{"compound": "LiGaSb4", "space_group": "No. 22", "method": "r²SCAN+rVV10", "K_0 [GPa]": 28}
{"compound": "Mn3CoPd2", "space_group": "No. 164", "method": "DFT (r2SCAN)", "modulus of rigidity [GPa]": 72, "tensile modulus [GPa]": 187}